Calculated properties

Task: estimate the HSE06 ΔSCF on r²SCAN+rVV10 geometries result for an O atom (in Cl3GaHHfO2; bonded to Ga and Hf) of the adsorbed product of the step Ga-O-H* + HfCl4 → Ga-O-HfCl3* + HCl (earlier: GaMe3 binds at O-H and loses Me as CH4, then H2O replaces the grafted group's Me with OH, releasing CH4 (twice)) on α-cristobalite SiO2(101) surface with 4.9 single silanol groups per nm² (adsorbed at an areal density of 0.61/nm²) (remark: not checked against measurements; the product may have lower forms).
Answer: core-level O 1s binding-energy shift (relative to O bonded to 2 H in gaseous H2O) -3.39 eV

Q: What does rev-vdW-DF2 give for cyclo[CCHCHCHCH]_ads → cyclo[CCCHCHCH]_ads + H_ads at the molybdenum (110) surface (remark: not checked against measurements)?
A: The reaction energy (each species adsorbed separately) is -0.54 eV.

Q: What does CCSD(T)//ωB97X-D3(BJ) give for the gas-phase dissociative electron attachment e⁻ + AlH2(OiPr) → AlH(OiPr)⁻ + H (remark: not checked against measurements)?
A: The thermochemical threshold energy at 0 K is 2.37 eV.

Q: What does r²SCAN ΔSCF give for a Ga atom (with a share of the trapped electrons; neighbours O at 1.88, 1.89, 1.96 and 2.02 Å; nearest metal In at 2.63 Å; 1.99 Å from the defect) at an O vacancy (charge 0; the missing O was bonded to 1 In and 2 Ga; nearest metals In at 1.4 Å, Ga at 2.0 Å, Ga at 2.5 Å, Zn at 3.5 Å and Ga at 3.5 Å) in amorphous In-Ga-Zn-O (In:Ga:Zn = 2:3:1) (remark: not checked against measurements; a learned potential made the glass)?
A: The core-level Ga 2p binding-energy shift (relative to its element's mean in the defect-free film) is -0.69 eV.

Q: What does PBEsol give for the Mo_2 cluster on fluorinated α-Al2O3(0001) (15.3 bridging F/nm²) (minimum-energy configuration found, non-reacted with the surface) (remark: the same calculation in r2SCAN+rVV10 missed its lab check)?
A: The binding energy per atom against isolated adatoms (positive if bound) is 2.33 eV, the energy to detach one atom as an isolated adatom is 4.65 eV, the energy per atom relative to the bulk metal is 4.78 eV and the binding energy per atom against free atoms (positive if bound) is 2.33 eV.

Q: What does LAK give for D024 TiPt3 in P6_3/mmc (r2SCAN-relaxed structure)?
A: The ballistic conductance per area (across the (0001) plane) is 0.138 ×10¹⁵ S/m², the ballistic conductance per area (across the (10-10) plane) is 0.0907 ×10¹⁵ S/m², the ballistic conductance per area (across the (11-20) plane) is 0.0909 ×10¹⁵ S/m² and the ballistic conductance per area (across the (10-11) plane) is 0.108 ×10¹⁵ S/m².

Task: estimate the r²SCAN result for a Ga atom (bonded to 5 O; 3.43 Å from the defect) at an O vacancy holding two H (charge 0; as two H on metals; the missing O was bonded to 2 In and 2 Zn; nearest metals Zn at 1.8 Å, Zn at 2.0 Å, In at 2.2 Å, Ga at 3.4 Å and Ga at 3.5 Å) in amorphous InGaZnO4 (cooled at 270 K/ps) (remark: such values missed their lab check; a learned potential made the glass; includes a lasting rearrangement of the glass).
Answer: quadrupole coupling C_Q of ⁷¹Ga 23.0 MHz and field-gradient asymmetry η 0.68

Q: What does r²SCAN + T-matrix and Boltzmann transport give for W on C's site in 4H-SiC in P63mc (4H polytype, hexagonal (h) C site, neutral, W relaxed off the site, like an interstitial beside a vacancy, averaged over directions) (remark: this method missed its lab check)?
A: The lattice thermal conductivity at 300 K (1e17 defects/cm³) is 420 W/(m K), the lattice thermal conductivity at 300 K (1e18 defects/cm³) is 374 W/(m K), the lattice thermal conductivity at 300 K (1e19 defects/cm³) is 253 W/(m K) and the lattice thermal conductivity at 300 K (1e20 defects/cm³) is 101 W/(m K).

Q: What does ωB97X-D3(BJ) give for TaI5 + HCl → TaClI4 + HI (gas-phase protonolysis)?
A: The reaction entropy at 298 K and 1 bar is 11.0 J/(mol K) and the zero-point contribution to the reaction enthalpy is -1.9 kJ/mol.

Q: What does rev-vdW-DF2//r²SCAN+rVV10 give for the reaction [C2H5O]* + MoCl5 → Cl* + [C2H5O]MoCl4 at a full inhibitor layer of ethanol (bound by EtOH + OH* → C2H5O* + H2O; 4.7 per nm²) on amorphous Ta2O5 with 4.7 OH/nm² (supercell area of 1.27 nm²) (remark: not checked against measurements; a higher saddle may lie on the way; from a constrained structure, not a true saddle; one patch of a glass that a learned potential made; the products lie above the transition state; the slab has a lower form; the top may be a constrained point on the way into the layer)?
A: The transition-state energy (relative to the separated reactants) is -0.29 eV.

Q: What does LAK on r²SCAN geometries give for an O atom (bonded to 1 In and 2 Ga at 1.86 to 2.30 Å) in amorphous In-Ga-Zn oxide (In:Ga:Zn = 1:2:1) (defect-free, quenched sample 1) (remark: such values missed their lab check; a learned potential made the glass)?
A: The quadrupole coupling C_Q of ¹⁷O is 4.62 MHz.

Q: What does optB88-vdW//r²SCAN+rVV10 give for the reaction HfCl4 → HfCl3* + Cl* at a full inhibitor layer of bis(dimethylamino)dimethylsilane (bound by SiMe2(NMe2)2 → SiC4H12N* + C2H6N*; 1.3 per nm²) on bare (001) face of TiSi2 in the C54 structure (Strukturbericht notation) (supercell area of 1.57 nm²) (remark: not checked against measurements; from a constrained structure, not a true saddle; other bonds change too; the slab has a lower form; the top may be a constrained point on the way into the layer)?
A: The transition-state energy (relative to the separated reactants) is -0.33 eV and the shift of the transition-state energy by the inhibitor (inhibited less uninhibited surface, each at its best site) is 2.88 eV.

Task: estimate the harmonic transition-state theory on r²SCAN+rVV10//rev-vdW-DF2 result for CH3N_ads → CH3_ads + N_ads on silicon-terminated tetragonal WSi2(112) (remark: the same calculation in rev-vdW-DF2 missed its lab check on barriers).
Answer: log10 of the forward rate constant in s⁻¹ (200 °C) -7.5, log10 of the forward rate constant in s⁻¹ (300 °C) -3.7, log10 of the forward rate constant in s⁻¹ (400 °C) -1.0 and log10 of the backward rate constant in s⁻¹ (300 °C, per site at unit coverages) -13.1

Task: estimate the rev-vdW-DF2 result for CdCl2-type NiCl2 (remark: not checked against measurements; open d shells are described poorly without a U).
Answer: formation energy -0.78 eV per atom
In the lab, it shows a formation enthalpy of -305.3 kJ/mol (298 K).

Q: What does ωB97M-V//PBE0-D3(BJ) give for the gas-phase reaction [Sc(NMe2)3]2 → 2 Sc(NMe2)3 (remark: not checked against measurements)?
A: The dissociation enthalpy at 298 K is 254.1 kJ/mol, the Gibbs energy of reaction at 298 K and 1 bar is 196 kJ/mol, the Gibbs energy of reaction at 500 K and 1 bar is 157 kJ/mol and the Gibbs energy of reaction at 700 K and 1 bar is 118 kJ/mol.

Q: What does LAK on r²SCAN geometries give for an O atom (bonded to 2 Ga and 1 Zn; to 2 Ga and 2 Zn without the defect; 3.72 Å from the defect) at interstitial H (charge +1; as a hydroxyl; nearest metals Ga at 2.3 Å, Ga at 2.4 Å, Zn at 2.4 Å, Ga at 2.7 Å and Ga at 2.8 Å) in gallium zinc oxide (amorphous, 5 Ga per 1 Zn) (remark: such values missed their lab check; a learned potential made the glass)?
A: The quadrupole coupling C_Q of ¹⁷O is -5.30 MHz.

Q: What does r²SCAN-D4//PBE0-D3(BJ) give for the gas-phase reaction Sb(OH) → Sb + OH (remark: not checked against measurements)?
A: The bond dissociation enthalpy at 298 K is 299.4 kJ/mol.

Q: What does HISS give for an O vacancy near the interface of SiO2 on polar Al0.25Ga0.75N surfaces (1.0 Å into the amorphous SiO2 from interface 1, the metal face, (0001), of Al0.25Ga0.75N against SiO2, total charge 0, reaction: the O vacancy + H2 → 2 H on its cations) (remark: one path at one site in one model; not checked against measurements)?
A: The reverse barrier is 1.57 eV.

Task: estimate the LAK + Landauer transport result for the Σ13 (431)[-111] symmetric tilt grain boundary in fluorite NiSi2 (remark: the same calculation in r2SCAN missed its lab check on pure metals' clean boundaries).
Answer: specific resistance 4.24 fΩ m², mean electron reflection probability 69.2 % and Landauer conductance per area 0.1632 ×10¹⁵ S/m²

Task: estimate the HSE06-D3(BJ)//r²SCAN+rVV10 result for the reaction Cl* + H* → HCl(g) (recombinative desorption) at neighbouring atoms of two dimers in one row (Si-Cl and Si-H) on otherwise clean Si0.25Ge0.75(001)-(2×1) strained to the Si lattice constant (−3.0%) (surface supercell of 2.36 nm²) (remark: r2SCAN+rVV10 missed its lab check on barriers; a state with two lone dangling bonds may have a lower, spin-polarized form; one random arrangement of the alloy; the saddle may be that of another motion).
Answer: activation barrier 2.20 eV, reverse barrier (from the adsorbed products) 0.06 eV and overall barrier (largest rise from any state to a later one, desorption included) 2.55 eV

Task: estimate the RPBE//r²SCAN+rVV10 result for the removal of one surface atom as GaCl3(g) on initially bare GaAs(110), after adsorbing 4.4 Cl per nm² (1.35 nm² cell) (remark: not checked against measurements; a rebuilt layer, which a real surface needn't reach; an upper bound).
Answer: removal energy (at the easiest site found, with any ligands taken from the surface) 1.77 eV

Q: What does ωB97M-V//PBE0-D3(BJ) give for the gas-phase reaction Rh(CH2CHCH2)3 → RhH(CH2CHCH2)2 + CH2CCH2 (remark: not checked against measurements)?
A: The reaction enthalpy at 298 K is 177.6 kJ/mol.

Q: What does HSE06 give for a substitutional N impurity adjacent to a C interstitial in Si (most stable configuration of each charge state)?
A: The transition level above valence band (0/-1) is 0.97 eV, the pressure coefficient of the transition level's height above the valence band (0/-1) is -15 meV/GPa and the pressure coefficient of the transition level's depth below the conduction band (0/-1) is -3 meV/GPa.

Q: What does RPBE give for an N dangling bond bonded to three Ga, close to the interface of SiO2 on polar GaN faces (0.8 Å into the GaN from interface 2, the N face, (000-1), of GaN against SiO2, total charge 0, reaction: N• + H2 → N-H + H) (remark: one path at one site in one model; a higher saddle may be missing; not checked against measurements)?
A: The forward barrier is 0.89 eV and the reverse barrier is 1.07 eV.